Calculated properties

r²SCAN predicts that AuCoP in F-43m has a minimum optical phonon frequency ω_min at the Γ point (imaginary modes negative) of 153.6 cm-1. SevenNet-l3i5 (machine-learned potential) gives AlSr3O in Pm-3m a longitudinal wave velocity of the polycrystalline aggregate of 4.301 km/s, a polycrystalline shear wave velocity of 2.421 km/s and a Debye temperature ΘD from the average sound velocity of 263.7 K.